Calculated properties

Compound & Space group & Case & Theory & Remark & Result \\
\hline
sodium chromium iron fluoride Na$_2$CrFeF$_6$ & C2/m & (001)-plane biaxial strain: -1% & DFT (PBE) & - & density of states within about 0.2 eV of the Fermi level 0.458 states/eV per atom; spin polarisation near the Fermi level -19.09 %; largest spin moment on one atom 3.272 μB; energy relative to the unstrained cell 0.787 meV/atom; mean in-plane stress, positive in tension -1.008 GPa \\
gold vanadium oxide Au$_4$VO$_4$ & I-42m & uniaxial [001] strain of +3% & MACE-MPA-0 (machine-learned potential) & - & energy relative to the unstrained cell 2.674 meV/atom; uniaxial stress, positive in tension 1.827 GPa \\
lithium cobalt oxide LiCo$_3$O$_6$ & C2/m & (001)-plane biaxial strain: -1% & DFT (PBEsol) & - & largest spin moment on one atom 0.542 μB; energy relative to the unstrained cell 2.820 meV/atom; mean in-plane stress, positive in tension -4.265 GPa \\
GeBi2Sb2Te7 & P3m1 & -0.8% biaxial strain in the (0001) plane & optB88-vdW & - & volume 34 Å³/atom \\
ordered Si$_{1.5}$Ge$_{1.5}$N$_4$ & C2 & - & DFT (PBEsol) & - & energy of formation -0.7 eV/atom \\
intermetallic PdAg$_2$Sn & Fm-3m & - & PET-OMat-S (machine-learned potential) & - & volume 19 Å³/atom \\
lanthanum titanium aluminum oxide La$_3$TiAl$_2$O$_9$ & P4/mmm & - & DFT (PBEsol) & - & density 6.568 g/cm³; mean distance to the nearest neighbour 2.048 Å; lattice constant a 3.823 Å; lattice constant c 11.46 Å; mean distance from the Ti site to its 6 nearest neighbours 1.943 Å \\
intermetallic Be$_{12}$Pt & I4/mmm & uniaxial [001] strain of +2.25% & DFT (PBE) & without LO-TO splitting & top optical phonon 810 cm-1 \\
rutile SnO$_2$ & - & (110)-plane biaxial strain: +0.75% & r2SCAN meta-GGA & - & hole mass (harmonic mean over directions) 1.443 m_e; energy relative to the unstrained cell 2.024 meV/atom; mean in-plane stress, positive in tension 3.950 GPa \\
TiNiGeSi & Pm & (001)-plane biaxial strain: +1.6% & MACE-MPA-0 (machine-learned potential) & - & volume 15 Å³/atom \\
In$_2$AlN$_2$As & Imm2 & - & DFT (PBEsol) & - & density of states within about 0.2 eV of the Fermi level 0.038 states/eV per atom; shear modulus (Hill average) 47.20 GPa; Young's modulus (Hill average) 123.8 GPa; Poisson's ratio (Hill average) 0.311; Vickers hardness (empirical estimate) 7.127 GPa; longitudinal speed of sound in a polycrystal 5.445 km/s \\
Hg2ZnTe3 & Imm2 & +1.5% biaxial strain in the (010) plane & Stillinger-Weber (force field) & - & lowest optical phonon at the zone centre (negative if imaginary) 47.63 cm⁻¹ \\